{"formula": "CoNi7Cu4", "sg": "P-3m1", "xc": "DFT-r2SCAN", "field gradient Vzz (Co) [×10²¹ V/m²]": 2.77, "field gradient's asymmetry (Co)": 0.00, "quadrupole coupling size (Co) [MHz]": 28.1, "highest NQR line (Co) [MHz]": 6.02}